Computed values

crystal	system	functional	AlF center-of-mass kinetic energy along the surface normal at 223.54 fs [eV]
(111) surface of aluminum, initially bare, with 3.6 fluorine atoms added per square nanometer	recoil ejection of AlF from the surface, kick along the outward normal to the group AlF as a whole, which has 3 Al-Al and 2 Al-F bonds to the surface and whose Al lies 1.57 Å below the highest atom, 0.83 nm² cell at 0 K, one trajectory after a recoil of 5.645 eV	r2SCAN molecular dynamics	0.19